When Y3IrGa3Si2 (space group P-62m) is calculated with DFT-r2SCAN, the ε2 at 3 eV excluding the intraband (Drude) term is 21 and the ε2 at 5 eV excluding the intraband (Drude) term is 9.5.
When BaTiRuO6 (space group P312) is calculated with r2SCAN shifted to the HSE06 gap, the photon energy at which the direct absorption coefficient reaches 10 μm⁻¹ is 1.61 eV and the ideal PCE at 0.5 μm absorber thickness (direct transitions only) is 28.7 %.
We ran DFT-r2SCAN on BaAu2GaGe (space group P4/nmm) and found that its ε2 at 3 eV excluding the intraband (Drude) term is 7.0 and its ε2 at 5 eV excluding the intraband (Drude) term is 6.7.
We ran DFT-HSE06 on PbLu2F8 (space group C2/m) and found that its calculated band gap is 7.38 eV.
We ran r2SCAN shifted to the HSE06 gap on Rb3Cd2F7 (space group I4/mmm) and found that its photon energy at which the direct absorption coefficient reaches 1 μm⁻¹ is 6.94 eV, its calculated blueshift of the absorption onset from the bandgap is 1.33 eV, its photon energy at which the direct absorption coefficient reaches 10 μm⁻¹ is 7.56 eV, its direct optical absorption coefficient α at λ = 589 nm is 0.00 per μm and its ideal PCE at 0.5 μm absorber thickness (direct transitions only) is 0.0 %.
We ran DFT-r2SCAN on MgIr3B (space group R-3m) and found that its average Mg Bader charge is 1.63 e, its average Ir Bader charge is -0.65 e and its average B Bader charge is 0.33 e.
We ran DFT-HSE06 on CsLiSO4 (caesium lithium sulphate) (space group Pnma) and found that its calculated band gap is 7.13 eV.
We ran DFT-r2SCAN on NaNd2CuS4 (space group Cmcm) and found that its CBM effective mass is 0.66 m_e.
We ran DFT-r2SCAN on Sc3HfFe8 (space group R3m) and found that its average Sc Bader charge is 1.42 e, its average Hf Bader charge is 1.25 e and its average Fe Bader charge is -0.69 e.
We ran DFT-r2SCAN on SrIrV2O8 (space group P-3m1) and found that its absolute value of the nuclear quadrupole coupling constant of vanadium is 1.03 MHz and its highest nuclear quadrupole resonance frequency of vanadium is 0.212 MHz.
When BaSr2RhIn (space group P4/mmm) is calculated with DFT-r2SCAN, the per-atom electron population of the occupied In(5p) states is 3.0 and the barycentre of the filled part of the In 5p band referenced to the Fermi energy is -1.40 eV.
We ran r2SCAN+rVV10 shifted to the HSE06 gap on Li2CaGeCl6 (space group C2/c) and found that its refractive index at 589 nm in a direction 8° from the a axis is 1.82, its nb(589 nm) is 1.83 and its index of refraction at 589 nm almost perpendicular to the ab-plane is 1.87.